Computed values

crystal & system & theory & remark & E$_{t}$ − E$_{v}$ (+2/+1), InAs [eV] & E$_{t}$ − E$_{v}$ (+2/0), InAs [eV] \\
\hline
oxygen vacancy (V_O) close to the interface of indium-terminated InAs(001) with Al$_{2}$O$_{3}$ & 0.4 Å into the amorphous Al2O3 from interface 1, the upper cation-terminated (001) face of InAs against Al2O3 & DFT-HSE06 & one site in one model; one charge is only metastable; includes a wider rearrangement of the stack; a lower structure may be missing; this method missed its lab check & 0.74 & 0.67 \\